With r²SCAN+U, we obtain for SrCa7Mn8O21 (P1) a strontium 4d density of states at the Fermi energy per eV per strontium atom of 0.016, a calcium 3d density of states at the Fermi energy per eV per calcium atom of 0.007, a manganese 3d density of states at the Fermi energy per eV per manganese atom of 0.22 and an oxygen 2p density of states at the Fermi energy per eV per oxygen atom of 0.075. Calculations on Ag2PSe4 (Cmcm) with r²SCAN yield a silver 4d density of states at the Fermi energy per eV per silver atom of 0.20, a phosphorus 3p density of states at the Fermi energy per eV per phosphorus atom of 0.026 and a selenium 4p density of states at the Fermi energy per eV per selenium atom of 0.83. Calculations on NdFe4Sb12 skutterudite with r²SCAN yield a neodymium 5d density of states at the Fermi energy per eV per neodymium atom of 0.34, an iron 3d density of states at the Fermi energy per eV per iron atom of 0.46, an antimony 5s density of states at the Fermi energy per eV per antimony atom of 0.012 and an antimony 5p density of states at the Fermi energy per eV per antimony atom of 0.093. Calculations on Ba4NiAu (C2/c) with r²SCAN yield a barium 5d density of states at the Fermi energy per eV per barium atom of 0.95, a nickel 3d density of states at the Fermi energy per eV per nickel atom of 0.15 and a gold 5d density of states at the Fermi energy per eV per gold atom of 0.030. With r²SCAN, we obtain for LiThPt (P4/nmm) a thorium 6d density of states at the Fermi energy per eV per thorium atom of 0.51, a thorium 5f density of states at the Fermi energy per eV per thorium atom of 0.23 and a platinum 5d density of states at the Fermi energy per eV per platinum atom of 0.054. With r²SCAN, we obtain for LaCu2Zn (P6_3/mmc) a lanthanum 5d density of states at the Fermi energy per eV per lanthanum atom of 1.38, a lanthanum 4f density of states at the Fermi energy per eV per lanthanum atom of 0.12, a copper 3d density of states at the Fermi energy per eV per copper atom of 0.092 and a zinc 3d density of states at the Fermi energy per eV per zinc atom of 0.011. With r²SCAN, we obtain for Ca8CuSn2 (C2/m) a calcium 3d density of states at the Fermi energy per eV per calcium atom of 0.42, a copper 3d density of states at the Fermi energy per eV per copper atom of 0.10, a tin 5s density of states at the Fermi energy per eV per tin atom of 0.008 and a tin 5p density of states at the Fermi energy per eV per tin atom of 0.13. With r²SCAN, we obtain for Mg3Zn9Al2 (Immm) a zinc 3d density of states at the Fermi energy per eV per zinc atom of 0.007 and an aluminum 3p density of states at the Fermi energy per eV per aluminum atom of 0.32.